DFT results

According to r²SCAN, SrY3 in P-6m2 has a Drude plasma energy ħΩ_p of 1.68 eV, a r.m.s. Fermi speed of 2.20 ×10⁵ m/s, a figure of merit ρ$_{0λ}$ of 41.6 ×10⁻¹⁶ Ω m², an ω$_{p}$,min of 1.14 eV, a plasma frequency along the direction where it is highest of 1.90 eV and a resistivity × MFP along the best axis of 34.7 ×10⁻¹⁶ Ω m².

According to r²SCAN, Hf$_{2}$VPt in #123 has a Drude plasma energy ħΩ_p of 4.27 eV, a r.m.s. Fermi speed of 4.30 ×10⁵ m/s, a figure of merit ρ$_{0λ}$ of 12.9 ×10⁻¹⁶ Ω m², an ω$_{p}$,min of 3.62 eV, a plasma frequency along the direction where it is highest of 4.56 eV and a resistivity × MFP along the best axis of 11.9 ×10⁻¹⁶ Ω m².

At the r2SCAN+rVV10 level, Y4SiSbTe2 in No. 10 shows a Drude plasma energy ħΩ_p of 3.47 eV, a r.m.s. Fermi speed of 7.11 ×10⁵ m/s, a figure of merit ρ$_{0λ}$ of 29.3 ×10⁻¹⁶ Ω m², an ω$_{p}$,min of 3.31 eV, a plasma frequency along the direction where it is highest of 3.63 eV and a resistivity × MFP along the best axis of 28.0 ×10⁻¹⁶ Ω m².

At the r²SCAN level, Y$_{5}$Ru in #123 shows a Drude plasma energy ħΩ_p of 1.70 eV, a r.m.s. Fermi speed of 1.96 ×10⁵ m/s, a figure of merit ρ$_{0λ}$ of 35.5 ×10⁻¹⁶ Ω m², an ω$_{p}$,min of 1.34 eV, a plasma frequency along the direction where it is highest of 1.86 eV and a resistivity × MFP along the best axis of 30.0 ×10⁻¹⁶ Ω m².

According to r²SCAN, Cu$_{7}$GaSi$_{2}$ in #139 has a Drude plasma energy ħΩ_p of 7.12 eV, a r.m.s. Fermi speed of 9.63 ×10⁵ m/s, a figure of merit ρ$_{0λ}$ of 9.72 ×10⁻¹⁶ Ω m², an ω$_{p}$,min of 4.80 eV, a plasma frequency along the direction where it is highest of 8.04 eV and a resistivity × MFP along the best axis of 7.66 ×10⁻¹⁶ Ω m².

According to r²SCAN, ScFeRuSi2 in I-4m2 has a Drude plasma energy ħΩ_p of 2.75 eV, a r.m.s. Fermi speed of 2.76 ×10⁵ m/s, a figure of merit ρ$_{0λ}$ of 20.9 ×10⁻¹⁶ Ω m², an ω$_{p}$,min of 2.64 eV, a plasma frequency along the direction where it is highest of 2.95 eV and a resistivity × MFP along the best axis of 17.8 ×10⁻¹⁶ Ω m².

According to r²SCAN, MgVRuIr in #216 has a Drude plasma energy ħΩ_p of 1.67 eV, a r.m.s. Fermi speed of 3.98 ×10⁵ m/s and a figure of merit ρ$_{0λ}$ of 76.1 ×10⁻¹⁶ Ω m².

At the r²SCAN level, VCr in Pm-3m shows a Drude plasma energy ħΩ_p of 6.53 eV, a r.m.s. Fermi speed of 4.69 ×10⁵ m/s, a figure of merit ρ$_{0λ}$ of 5.83 ×10⁻¹⁶ Ω m² and a transport spin polarisation of -40 %.

At the r²SCAN level, Zr$_{6}$RuPt in #139 shows a Drude plasma energy ħΩ_p of 3.80 eV, a r.m.s. Fermi speed of 3.35 ×10⁵ m/s, a figure of merit ρ$_{0λ}$ of 12.3 ×10⁻¹⁶ Ω m², an ω$_{p}$,min of 3.05 eV, a plasma frequency along the direction where it is highest of 4.13 eV and a resistivity × MFP along the best axis of 10.6 ×10⁻¹⁶ Ω m².

According to r²SCAN, FeCo2 in P4/mmm has a Drude plasma energy ħΩ_p of 6.90 eV, a r.m.s. Fermi speed of 5.31 ×10⁵ m/s, a figure of merit ρ$_{0λ}$ of 7.75 ×10⁻¹⁶ Ω m², an ω$_{p}$,min of 6.81 eV, a plasma frequency along the direction where it is highest of 7.07 eV and a resistivity × MFP along the best axis of 7.37 ×10⁻¹⁶ Ω m².

At the r²SCAN level, SrPd2In2 in Pnma shows a Drude plasma energy ħΩ_p of 3.95 eV, a r.m.s. Fermi speed of 5.41 ×10⁵ m/s, a figure of merit ρ$_{0λ}$ of 18.3 ×10⁻¹⁶ Ω m², an ω$_{p}$,min of 2.84 eV, a plasma frequency along the direction where it is highest of 5.24 eV and a resistivity × MFP along the best axis of 10.5 ×10⁻¹⁶ Ω m².

At the r²SCAN level, CeCo2As2 in I4/mmm shows a Drude plasma energy ħΩ_p of 2.94 eV, a r.m.s. Fermi speed of 2.97 ×10⁵ m/s, a figure of merit ρ$_{0λ}$ of 21.6 ×10⁻¹⁶ Ω m², an ω$_{p}$,min of 2.92 eV, a plasma frequency along the direction where it is highest of 2.98 eV and a resistivity × MFP along the best axis of 21.4 ×10⁻¹⁶ Ω m².

According to r²SCAN, PdPtZn in #107 has a Drude plasma energy ħΩ_p of 7.08 eV, a r.m.s. Fermi speed of 8.93 ×10⁵ m/s, a figure of merit ρ$_{0λ}$ of 8.90 ×10⁻¹⁶ Ω m², an ω$_{p}$,min of 6.58 eV, a plasma frequency along the direction where it is highest of 7.31 eV and a resistivity × MFP along the best axis of 8.09 ×10⁻¹⁶ Ω m².

At the r²SCAN level, Mg$_{2}$Ag$_{2}$Ga$_{3}$ in #12 shows a Drude plasma energy ħΩ_p of 6.56 eV, a r.m.s. Fermi speed of 10.8 ×10⁵ m/s, a figure of merit ρ$_{0λ}$ of 13.0 ×10⁻¹⁶ Ω m², an ω$_{p}$,min of 6.25 eV, a plasma frequency along the direction where it is highest of 6.74 eV and a resistivity × MFP along the best axis of 12.3 ×10⁻¹⁶ Ω m².

At the r2SCAN+rVV10 level, Fr2AgAmI6 in Fm-3m shows a Drude plasma energy ħΩ_p of 1.26 eV, a r.m.s. Fermi speed of 2.20 ×10⁵ m/s, a figure of merit ρ$_{0λ}$ of 72.8 ×10⁻¹⁶ Ω m² and a transport spin polarisation of 100 %.

At the r2SCAN+rVV10 level, CaIn2As in Amm2 shows a Drude plasma energy ħΩ_p of 4.92 eV, a r.m.s. Fermi speed of 8.20 ×10⁵ m/s, a figure of merit ρ$_{0λ}$ of 18.0 ×10⁻¹⁶ Ω m², an ω$_{p}$,min of 3.39 eV, a plasma frequency along the direction where it is highest of 5.72 eV and a resistivity × MFP along the best axis of 14.7 ×10⁻¹⁶ Ω m².